First-principles data

formula & symmetry & system & theory & result \\
\hline
monoclinic HfO2 & P2_1/c & complex formed by a F-on-O substitution and a Sc-on-Hf substitution, charge +1, spin 1/2, on the O site with 3 Hf at a mean 2.08 Å, about C1 symmetry, nucleus: O with 1 Sc at 2.16 Å and 2 Hf at 2.17 to 2.23 Å, with the most spin & DD-PBE0 on HSE06 geometries & isotropic ¹⁷O hyperfine coupling a -41.1 MHz; axial ¹⁷O hyperfine coupling b (A∥ = a + 2b) -119 MHz; quadrupole coupling eQVzz/h of ¹⁷O -14.3 MHz; net spin on the atom (in its Voronoi cell) 0.805 electrons \\
α-Al2O3 & - & complex formed by a Ga-on-Al substitution and a N-on-O substitution, charge 0, spin 1/2, about C1 symmetry, nucleus: O with 4 Al at 1.86 to 1.97 Å, 2.83 Å from the atom with the most spin & HSE06 & isotropic ¹⁷O hyperfine coupling a -3.45 MHz; axial ¹⁷O hyperfine coupling b (A∥ = a + 2b) -2.56 MHz; quadrupole coupling eQVzz/h of ¹⁷O 2.36 MHz; field-gradient asymmetry η 0.55; net spin on the atom (in its Voronoi cell) 0.013 electrons; net s spin on the atom (in its PAW sphere) 0.001 electrons \\